DFT results

Formula; Space group; System; Functional; Result
Bi13O20; R3; -; r²SCAN; total magnetic moment per atom 0.00 μB per atom
Bi3SbS6; P2_1/m; -; r²SCAN+rVV10; volume per atom 25.4 Å3/atom
Sc2Al2S2F7; I4/mmm; (110) surface; r²SCAN; specific surface energy 0.76 J/m2
Ba2Pb6La4V5S22; P-1; -; r²SCAN+rVV10; "theoretical density 5.56 g/cm3; energy above the convex hull of competing phases 13 meV atom⁻¹; cohesive energy Ec 4.91 eV/atom"